First-principles data

At the PBE+U level, orthorhombic GdWC2 [Pnma] shows a unit-cell edge length a of 5.774 Å, a lattice constant b of 3.428 Å and a lattice parameter c of 10.85 Å.
At the PBE level, monoclinic Hf2Ti3Mo3N8 [Pm] (under 5 GPa) shows a unit-cell edge length a of 6.055 Å, a lattice constant b of 3.034 Å, a lattice parameter c of 8.967 Å, a calculated density of 9.078 g/cm³, an average nearest-neighbor distance of 2.101 Å and a minimum distance from N to its nearest neighbors of 2.058 Å.